Crystal; Symmetry; Method; Result
Ba₃Ga₂ZrO₈; P3̄m1; DFT (r2SCAN); E(VB) − E(VB−1) 0.00 eV
Ba₂Cu₂ThTe₅; C2/m; r²SCAN+rVV10; enthalpy of formation -1.32 eV per atom
NbRhPdPt; I4̄m2; DFT (r2SCAN); "minimum niobium–platinum bond distance d_min 2.77 angstrom; minimum niobium–rhodium bond distance d_min 2.77 angstrom; minimum rhodium–palladium bond distance d_min 2.77 angstrom"
CsNaNbF₆; P3̄1c; DFT (r2SCAN); "electron effective mass for density of states calculations 31 m0; electron effective density of states (Nc) at room temperature 4.3e+21 cm^-3; splitting between the lowest CB and the next like-spin CB 0.00 eV; energy of the opposite-spin conduction band minimum above the CBM 0.45 eV; hole density-of-states effective mass 23 m0; effective density of states in the valence band at room temperature 2.8e+21 cm^-3"